Computed values

1. gas-phase dissociative ionization e⁻ + BH2(SiMe3) → BH2 + SiMe3⁺ + 2 e⁻: CCSD(T)//ωB97X-D3(BJ) (remark: not checked against measurements) thermodynamic threshold (T = 0 K) 9.97 eV